Crystal; Space group; Case; Theory; Remark; Result
Tl2PbZrSe4; C2/c, No. 15; -; r2SCAN+rVV10; -; E_f -0.96 eV atom⁻¹
zinc-blende gallium mononitride; -; magnesium interstitial; the study of a defect (r2SCAN, against HSE06's band edges); -; "defect formation energy for a midgap Fermi level, minimized over the allowed atomic chemical potentials 2.86 eV; formation energy of the interstitial with the Fermi level at midgap, referenced to the pure element 2.19 eV"
Mn2FeCo; F-43m, No. 216; (210) facet; r2SCAN; -; surface formation energy 2.08 J/m^2
La2N; R-3m, No. 166; -; PBEsol; -; total magnetic moment per atom 0.00 μ_B/atom
GaAl3N4; Cm, No. 8; -; r2SCAN; -; bulk modulus K 208 GPa
In24VSi11S36; P1; -; r2SCAN+rVV10; -; E_f -0.57 eV atom⁻¹
Mg2SnSiN4; I-42m, No. 121; -; r2SCAN; -; E_f -0.86 eV atom⁻¹
MnCoP; Pnma, No. 62; (210) facet; r2SCAN; -; work function 4.52 eV
CaZnSi3O8; P-1; interstitial F; r2SCAN, against HSE06's band edges; -; "donor ionization energy 4.84 eV; acceptor level above the VBM 1.25 eV; depth ΔE of the deepest defect level from the closer of Ec and Ev 1.25 eV"
LiCu3; I4/mmm, No. 139; -; r2SCAN; -; bulk modulus K 108 GPa
Ag2ZrTeO6; R3, No. 146; -; HSE06; -; average volume per atom 14.2 Å3/atom
clinopyroxene magnesium metagermanate; C2/c, No. 15; -; r2SCAN; -; "elongation of the equilibrium crystal habit 1.197; flatness of the equilibrium crystal shape 1.2; Wulff area ratio A_{hkl}/A_total for the dominant form 44 %; Wulff-averaged surface energy 1.14 J/m^2; formation energy of a 5 nm nanoparticle -2.247 eV atom⁻¹; equilibrium morphology sphericity 0.90"
YHg8Zn7O16; C2/m, No. 12; -; r2SCANh; -; "mass density 9.03 g/cm³; energy relative to the most stable decomposition products 104 meV per atom"
CaMn4O8; P21/c; -; r2SCAN; -; bulk modulus K 122 GPa
MgTa2N3; P63/mcm, No. 193; fluorine interstitial; a hydrogen-like model (on r2SCAN's band mass); a hydrogen-like estimate; "donor ionization energy 0.00 eV; depth ΔE of the deepest defect level from the closer of Ec and Ev 0.00 eV"
Cu8Ti15GeO40; P1, No. 1; -; HSE06; -; average volume per atom 10.5 Å3/atom
Ca3Ti2O7; Cmc21; Mn on Ti's site; r2SCAN, against HSE06's band edges; -; "donor ionization energy 3.28 eV; acceptor level above the VBM 3.17 eV; depth ΔE of the deepest defect level from the closer of Ec and Ev 0.89 eV"
trirutile magnesium antimonate; -; (110) facet; r2SCAN+rVV10; -; E_vac − E_VBM 7.69 eV
VP2O7; Fdd2, No. 43; -; r2SCAN+U; -; "modulus of rigidity 40 GPa; E 95 GPa"
ScPd4In3; I4/mmm, No. 139; -; r2SCAN; -; "mass density 9.71 g/cm³; energy relative to the most stable decomposition products -4 meV per atom; cohesion energy 4.18 eV atom⁻¹; D(EF) 0.33 per eV per atom"
Nb2W5Mo5; C2/m, No. 12; -; r2SCAN; -; "elongation of the equilibrium crystal habit 1.01; flatness of the equilibrium crystal shape 1.02; Wulff-averaged surface energy 3.25 J/m^2; formation energy of a 5 nm nanoparticle 0.351 eV atom⁻¹"
Co3Ga2; P4/mmm, No. 123; -; r2SCAN; -; "root-mean-square Fermi speed ⟨v_F²⟩^(1/2) 4.18 10⁵ m/s; ħω_p,a 4.91 eV; b-axis plasma energy ħω_p 4.91 eV; c-axis plasma frequency 2.65 eV"
CaGeF6; Fm-3m, No. 225; -; G0W0@r2SCAN; -; bandgap calculated with G0W0 11.87 eV
GeVF5; C2/c, No. 15; -; r2SCAN; -; "mass density 3.69 g/cm³; energy relative to the most stable decomposition products 38 meV per atom; cohesion energy 4.62 eV atom⁻¹"